Hf(P2S6)2 (I4_1/a, No. 88) / r2SCAN shifted to the HSE06 gap / refractive index perpendicular to the c axis at 589 nm 2.43 / c-axis refractive index at 589 nm 2.73
LaSiF7 (P2_1/m, No. 11) / r2SCAN shifted to the HSE06 gap / RI at 589 nm (along b) 1.43 / principal index of refraction at λ = 589 nm with vibration direction 34° from c 1.43 / refractive index n at 46° from [100] (λ = 589 nm) 1.44
Cs4Pb3F10 (I4/mmm, No. 139) / r2SCAN shifted to the HSE06 gap / refractive index perpendicular to the c axis at 589 nm 1.70 / c-axis refractive index at 589 nm 1.69
Pb3ZrF10 (Cmcm, No. 63) / r2SCAN shifted to the HSE06 gap with spin–orbit coupling / refractive index along the a axis at 589 nm 1.83 / RI at 589 nm (along b) 1.82 / c-axis refractive index at 589 nm 1.84
RbNaReH9 (Pnma) / r2SCAN shifted to the HSE06 gap / refractive index along the a axis at 589 nm 1.78 / RI at 589 nm (along b) 1.77 / c-axis refractive index at 589 nm 1.78
HgC3NH4Cl2 (P-1) / r2SCAN+rVV10 shifted to the HSE06 gap / refractive index n at 10° from [100] (λ = 589 nm) 1.81 / 589 nm refractive index along an indicatrix axis inclined at 31° to b 1.83 / principal index of refraction at λ = 589 nm with vibration direction 25° from c 1.98
NaTl5Cl6 (C2/m) / r2SCAN+rVV10 shifted to the HSE06 gap / principal refractive index at 589 nm (axis nearly normal to the ab plane) 2.13 / RI at 589 nm (along b) 2.14 / refractive index n at 4° from [100] (λ = 589 nm) 2.14
Na3Ni2RuO6 (C2/m, No. 12) / r2SCAN+U shifted to the HSE06 gap / refractive index at 589 nm normal to the ab plane 2.24 / RI at 589 nm (along b) 3.24 / refractive index along the a axis at 589 nm 3.28